DFT results

With DFT-LDA, we obtain for orthorhombic tantalum vanadium oxide TaV3O8 (space group Pmmm, orthorhombic) (constrained to the TaNb3O8 lattice) a DOS within ~0.4 eV of EF of 0.574 states/eV per atom, a spin polarisation near the Fermi level of 85.01 % and a maximum local spin moment of 1.571 μ_B.
Calculations on trigonal intermetallic Au2In6Sn (space group P-3m1, trigonal) (+1.2% (0001) biaxial strain) with DFT (PBEsol) (remark: doubtful) yield a DOS within ~0.4 eV of EF of 0.336 states/eV per atom and an E_strained − E_unstrained of 2.242 meV/atom.
Calculations on monoclinic ZrSiGe2 (space group Cm, monoclinic) with DFT (PBE) yield a DOS within ~0.4 eV of EF of 0.466 states/eV per atom.
Calculations on trigonal copper(I) gallium oxide (CuGaO2) (space group P3m1, trigonal) (+0.5% (0001) biaxial strain) with PBE+D3(BJ) yield a DOS within ~0.4 eV of EF of 0.388 states/eV per atom, a spin polarisation near the Fermi level of -18.56 % and a maximum local spin moment of 0.267 μ_B.